First-principles data

Q: What does DFT-HSE06 give for FeNi5B6 in Amm2?
A: The electronic density of states near the Fermi level (within about 0.4 eV) is 0.188 states/eV per atom, the spin polarisation in the vicinity of the Fermi level is 6.95 % and the maximum atom-resolved spin moment is 2.294 μ_B.

Task: estimate the DFT-HSE06 result for Ba2Pd4AuSb3 in P-4m2, #115.
Answer: electronic density of states near the Fermi level (within about 0.4 eV) 0.395 states/eV per atom